First-principles data

Pb(BF4)Cl (Pmn21) / r2SCAN+rVV10 / mass density 5.42 g cm⁻³ / formation energy with respect to competing phases -15 meV atom⁻¹ / cohesive energy (E_coh) 4.74 eV atom⁻¹
τ-Nb2Co21B6 / r²SCAN / mass density 8.65 g cm⁻³ / formation energy with respect to competing phases 22 meV atom⁻¹ / cohesive energy (E_coh) 5.34 eV atom⁻¹ / electronic density of states at the Fermi level N(EF) 0.71 per eV per atom
Ti4MnRu3 (P4/mmm) / r²SCAN / mass density 7.94 g cm⁻³ / formation energy with respect to competing phases 5 meV atom⁻¹ / cohesive energy (E_coh) 5.77 eV atom⁻¹ / electronic density of states at the Fermi level N(EF) 0.33 per eV per atom
Ta3Se4 (P63/m) / r²SCAN / mass density 9.38 g cm⁻³ / formation energy with respect to competing phases -5 meV atom⁻¹ / cohesive energy (E_coh) 5.69 eV atom⁻¹ / electronic density of states at the Fermi level N(EF) 0.42 per eV per atom
Ga2BiP (I-42d) / r2SCAN+rVV10 / mass density 6.30 g cm⁻³ / formation energy with respect to competing phases 57 meV atom⁻¹ / cohesive energy (E_coh) 3.24 eV atom⁻¹
ZrSbO4 (P-1) / r²SCAN / mass density 5.97 g cm⁻³ / formation energy with respect to competing phases 73 meV atom⁻¹ / cohesive energy (E_coh) 5.81 eV atom⁻¹
Ca7LaN3 (P3m1) / optB86b-vdW / mass density 2.68 g cm⁻³ / formation energy with respect to competing phases 40 meV atom⁻¹ / electronic density of states at the Fermi level N(EF) 0.47 per eV per atom
YRhGa3Ge (I4/mmm), no spin / r²SCAN / mass density 6.93 g cm⁻³ / cohesive energy (E_coh) 4.19 eV atom⁻¹ / electronic density of states at the Fermi level N(EF) 0.45 per eV per atom
Au2S3 (C2) / r2SCAN+rVV10 / mass density 6.44 g cm⁻³ / formation energy with respect to competing phases 231 meV atom⁻¹ / cohesive energy (E_coh) 3.21 eV atom⁻¹ [experiment: Au2S3 (amorphous): density = 8.75 g/cm³]
BaYCuTe3 (Cmcm) / r2SCAN+rVV10 / mass density 6.01 g cm⁻³ / formation energy with respect to competing phases -33 meV atom⁻¹ / cohesive energy (E_coh) 4.50 eV atom⁻¹
Ta5W3 (P4/mmm) / r²SCAN / mass density 17.67 g cm⁻³ / formation energy with respect to competing phases 2 meV atom⁻¹ / cohesive energy (E_coh) 8.04 eV atom⁻¹ / electronic density of states at the Fermi level N(EF) 0.86 per eV per atom
Mn3CoSi4 (R3) / r²SCAN / mass density 6.07 g cm⁻³ / formation energy with respect to competing phases 44 meV atom⁻¹ / cohesive energy (E_coh) 4.47 eV atom⁻¹ / electronic density of states at the Fermi level N(EF) 0.37 per eV per atom
Mg2NiGe (P2_1/m) / r²SCAN / mass density 4.52 g cm⁻³ / formation energy with respect to competing phases 112 meV atom⁻¹ / cohesive energy (E_coh) 3.23 eV atom⁻¹ / electronic density of states at the Fermi level N(EF) 0.38 per eV per atom
ScGa2S4 (R-3m) / r2SCAN+rVV10 / mass density 3.53 g cm⁻³ / formation energy with respect to competing phases 104 meV atom⁻¹ / cohesive energy (E_coh) 4.43 eV atom⁻¹ / electronic density of states at the Fermi level N(EF) 0.41 per eV per atom
Sr3Cu2Si3 (Cmcm) / r²SCAN / mass density 4.14 g cm⁻³ / formation energy with respect to competing phases 59 meV atom⁻¹ / cohesive energy (E_coh) 3.79 eV atom⁻¹ / electronic density of states at the Fermi level N(EF) 0.52 per eV per atom
AuGaTe2 (Ibam) / r2SCAN+rVV10 / mass density 7.56 g cm⁻³ / formation energy with respect to competing phases 3 meV atom⁻¹ / cohesive energy (E_coh) 3.22 eV atom⁻¹ / electronic density of states at the Fermi level N(EF) 0.01 per eV per atom